Computed values

With r2SCAN, we obtain for H-decorated O vacancy near the interface of amorphous SiO2 on amorphous InGaZnO4 (interface model 2) (1.8 Å into the amorphous SiO2 from interface 2) (remark: one site in one model; includes a wider rearrangement of the stack; not checked against measurements) an Eb(H) referenced to H interstitial 5.0 Å inside a-SiO2, bound > 0, EF = EC of a-InGaZnO4 of 0.94 eV.